Simulation summary

Sn_Co in Co1 Si2 (Fm-3m) was studied in PBEsol (remark: not checked against measurements), where its E_f − E_f,min for Sn sites, Co-rich limit bounded by zero native defect formation energy equals 1.70 eV, its E_f − E_f,min for Sn sites, Si-rich limit bounded by zero native defect formation energy equals 0.42 eV and its formation energy relative to the most stable Sn site, at the midpoint of the chemical potential range equals 1.06 eV.